Simulation summary

am-InGaZnO$_{4}$, O atom (bonded to 3 Ga; 3.95 Å from the defect) at an O vacancy holding one H (charge +1; as H on metal; the missing O was bonded to 1 In and 2 Zn; nearest metals Zn at 2.0 Å, In at 2.1 Å, Zn at 2.3 Å, Ga at 2.8 Å and Ga at 3.0 Å) by HSE06 on r2SCAN geometries (remark: such values missed their lab check; a learned potential made the glass) => ¹⁷O quadrupole coupling constant (C_Q) 5.49 MHz